Computed values

SrZnTeO₅ [C2/c] was studied in HSE06, where its Sr–neighbour distance averaged over the 7 closest atoms equals 2.576 Å.